Simulation summary

| Compound | Space group | Case | Method | Result |
|---|---|---|---|---|
| LiBTeO5 | P-1 | (010) surface | r²SCAN | surface energy 0.55 J m-2 |
| chalcopyrite InAgSe2 | I-42d | - | HSE06+D3 | net magnetic moment μ 0.00 μB per atom |